O vacancy with 2 Al in place of 2 Hf beside it near the interface of monoclinic HfO2(001) on amorphous SiO2, 0.7 Å inside the m-HfO2 layer, measured from interface 1; DFT (r2SCAN) (remark: one site in one model; one charge is only metastable; the same calculation in HSE06 missed its lab check); trap energy above the monoclinic HfO2 valence band, 0/-1 transition 4.91 eV